PBEsol gives CsBaH3 in Pm-3m an elastic constant C44 of 6.54 GPa, a Poisson's ratio (Hill average) of 0.258, a longitudinal speed of sound in a polycrystal of 2.994 km/s, a transverse speed of sound in a polycrystal of 1.711 km/s and an elastic Debye temperature of 188.9 K.
PET-OMat-S (machine-learned potential) predicts that LaMn₂In₂B in P4/mmm, #123 has an elastic constant C44 of 68.37 GPa, a Poisson's ratio (Hill average) of 0.190, a longitudinal speed of sound in a polycrystal of 4.475 km/s, a transverse speed of sound in a polycrystal of 2.768 km/s and an elastic Debye temperature of 344.5 K.
MACE-MPA-0 (machine-learned potential) predicts that Ti₅MoRh₄ in P4/mmm, #123 has an elastic constant C44 of 46.56 GPa, a Poisson's ratio (Hill average) of 0.385, a longitudinal speed of sound in a polycrystal of 5.239 km/s, a transverse speed of sound in a polycrystal of 2.268 km/s and an elastic Debye temperature of 308.1 K.
EAM (force field) gives CoAu₃ in I4/mmm, #139 (remark: not the ground state) an elastic constant C44 of 59.34 GPa, a Poisson's ratio (Hill average) of 0.398, a longitudinal speed of sound in a polycrystal of 3.655 km/s, a transverse speed of sound in a polycrystal of 1.507 km/s and an elastic Debye temperature of 203.7 K.
PET-OMat-S (machine-learned potential) predicts that SrGe2Te3 in P-3m1 has an elastic constant C44 of 39.16 GPa, a Poisson's ratio (Hill average) of 0.246, a longitudinal speed of sound in a polycrystal of 3.762 km/s, a transverse speed of sound in a polycrystal of 2.185 km/s and an elastic Debye temperature of 230.1 K.
PET-OMAD-S (machine-learned potential) gives LaInSe2 in R3m an elastic constant C44 of 16.51 GPa, a Poisson's ratio (Hill average) of 0.370, a longitudinal speed of sound in a polycrystal of 2.995 km/s, a transverse speed of sound in a polycrystal of 1.358 km/s and an elastic Debye temperature of 146.3 K.
MACE-MPA-0 (machine-learned potential) predicts that Sr₃Y₄O₉ in R3, #146 has an elastic constant C44 of 34.58 GPa, a Poisson's ratio (Hill average) of 0.308, a longitudinal speed of sound in a polycrystal of 5.963 km/s, a transverse speed of sound in a polycrystal of 3.141 km/s and an elastic Debye temperature of 410.2 K.
PET-OMAD-S (machine-learned potential) gives SrNa₂S₂ in I4/mmm, #139 (using the SrAg₂S₂ cell parameters) an elastic constant C44 of 8.43 GPa and a Poisson's ratio (Hill average) of 0.359.